First-principles data

Q: What does r2SCAN meta-GGA give for In₂Al₁₀P₄Bi₃As₅ (P1, #1) (remark: doubtful: it includes the strain energy of another functional's geometry)?
A: The E_mix (ref. InAl₅P₂Bi₄ and InAl₅P₂As₄, both Cm) is 14.06 meV atom⁻¹.

Q: What does HSE06 hybrid DFT give for InAl₅P₂Bi₃As (P1, #1) (remark: doubtful: it includes the strain energy of another functional's geometry)?
A: The E_mix (ref. InAl₅P₂Bi₄ and InAl₅P₂As₄, both Cm) is 8.661 meV atom⁻¹.